{"compound": "PdZnAl", "space_group": "I4mm", "method": "DFT-r2SCAN", "interband ε2 (0.5 eV)": 11, "interband ε2 (0.75 eV)": 13, "interband ε2 (1 eV)": 15, "interband ε2 (1.25 eV)": 18, "interband ε2 (1.5 eV)": 24, "interband ε2 (2 eV)": 16}
{"compound": "Ga2Pd2ScBa", "space_group": "#164", "method": "DFT-r2SCAN", "interband ε2 (3 eV)": 8.4, "interband ε2 (5 eV)": 6.1}
{"compound": "Co3Ti2Si2", "space_group": "#160", "method": "DFT-r2SCAN", "interband ε2 (3 eV)": 24, "interband ε2 (5 eV)": 11}
{"compound": "SrMgZn", "space_group": "P4/nmm", "method": "DFT-r2SCAN", "interband ε2 (0.5 eV)": 44, "interband ε2 (0.75 eV)": 27, "interband ε2 (1 eV)": 20, "interband ε2 (1.25 eV)": 30, "interband ε2 (1.5 eV)": 19, "interband ε2 (2 eV)": 9.1}
{"compound": "Zr3Ru4In", "space_group": "R-3m", "method": "DFT-r2SCAN", "interband ε2 (0.5 eV)": 32, "interband ε2 (0.75 eV)": 17, "interband ε2 (1 eV)": 19, "interband ε2 (1.25 eV)": 25, "interband ε2 (1.5 eV)": 28, "interband ε2 (2 eV)": 20}
{"compound": "Al3Cu2Ru", "space_group": "#123", "method": "DFT-r2SCAN", "interband ε2 (3 eV)": 16, "interband ε2 (5 eV)": 9.8}
{"compound": "InIrSr2N", "space_group": "#123", "method": "DFT-r2SCAN", "interband ε2 (0.5 eV)": 47, "interband ε2 (0.75 eV)": 38, "interband ε2 (1 eV)": 31, "interband ε2 (1.25 eV)": 25, "interband ε2 (1.5 eV)": 19, "interband ε2 (2 eV)": 7.2}
{"compound": "SnCuPtPd", "space_group": "#119", "method": "DFT-r2SCAN", "interband ε2 (3 eV)": 11, "interband ε2 (5 eV)": 7.4}